DFT results

Calculations on the gas-phase ion-pair dissociation e⁻ + AlFCl → AlF⁺ + Cl⁻ + e⁻ with B2GP-PLYP-D3(BJ)//ωB97X-D3(BJ) (remark: not checked against measurements) yield a thermodynamic threshold (T = 0 K) of 8.95 eV. Calculations on a C atom (bonded to 2 H, C and Ga; one of 3 alike) of intact adsorbed GaEt3 on (2×2)-O_fcc/Ir(111) at θ_O = 0.25 (at a coverage of 0.98/nm²) with r²SCAN ΔSCF on r²SCAN+rVV10 geometries (remark: not checked against measurements; at best metastable, as a reacted form is lower) yield a core-level C 1s binding-energy shift (relative to C bonded to 2 H, C and Ga in gaseous GaEt3, after adding the adsorbate-free surface's work function) of -0.99 eV, an initial-state part of the C 1s shift (relative to C bonded to 2 H, C and Ga in gaseous GaEt3, after adding the adsorbate-free surface's work function) of 0.87 eV and a final-state (screening) part of the C 1s shift (relative to C bonded to 2 H, C and Ga in gaseous GaEt3, after adding the adsorbate-free surface's work function) of -1.86 eV. With LAK on r²SCAN geometries, we obtain for an O atom (bonded to 1 In, 1 Ga and 2 Zn at 1.85 to 2.32 Å) in amorphous oxide with a metal composition of In:Ga:Zn = 1:1:2 (quenched sample no. 4, free of defects) (remark: such values missed their lab check; a learned potential made the glass; the sign means little, as η is near 1) a nuclear quadrupole coupling constant C_Q of ¹⁷O of -2.77 MHz. Calculations on Pt on Si's site in diamond cubic Si in Fd-3m (charge -1, spin 1/2, about C1 symmetry, nucleus: Si with 1 Pt at 2.31 Å and 3 Si at 2.31 to 2.41 Å, 2.31 Å from the atom with the most spin) with PBEsol on HSE06 geometries (remark: not the lowest state that a search found; the ground state is unsure) yield a N↑ − N↓ in the atom's Voronoi cell of 0.016 electrons. Calculations on the reaction Cl* + H* → HCl(g) (recombinative desorption) at the two atoms of one dimer (Si-Cl and Sn-H) on Si(001)-(2×1) with no spectator adsorbates around the reaction site (2.36 nm² supercell) with r²SCAN+rVV10 (remark: not checked against measurements) yield an energy change of reaction, final state = separated products of 2.10 eV, an energy of reaction to the adsorbed products (desorption not included) of 1.73 eV and an energy of desorption of the gaseous product of 0.37 eV. Calculations on the band of the antisymmetric Si-O stretch of O bonded to two Si (one mode per cell) at the reacting site after the step O-H* + SiH2I2 → O-SiH2I* + HI on α-cristobalite SiO2(101) surface with 4.9 single silanol groups per nm² (1.6 nm² surface cell) with r²SCAN+rVV10 (remark: the product may have lower forms) yield a bond length averaged over the stretching bonds of 1.611 angstrom and a Cartesian interatomic force constant along the bond of 27.9 eV/Å². Calculations on the gas-phase reaction Cd(OH) → Cd + OH with PBE0-D3(BJ) yield a Cd-O internuclear distance to the outgoing ligand in the undissociated reactant of 2.042 angstrom, a total Wiberg-Mayer bond order to the leaving ligand of 0.54, a relaxed force constant of the cleaved bond, before cleavage of 197 N/m, a total Bader charge of the departing ligand in the reactant complex of -0.58 e and a vertical electronic dissociation energy (unrelaxed fragments) of 141 kJ mol⁻¹. With r2SCAN meta-GGA, we obtain for diffusion of interstitial Ti in gallium arsenide (GaAs) (path: the lowest for long-range travel, charge +1) (remark: this method missed its lab check) a minimum eigenvalue of ΔP_ij = P_ij(saddle) − ⟨P_ij(ground state)⟩, averaged over orientations, P being the elastic dipole tensor (positive for expansion) of 2.7 eV, an intermediate principal component of the activation elastic dipole, saddle point minus orientation-averaged ground state (positive if it expands the crystal) of 5.7 eV and a maximum eigenvalue of the elastic dipole difference P_saddle − ⟨P_gs⟩, with ⟨ ⟩ the average over orientations (positive = expansive) of 7.8 eV.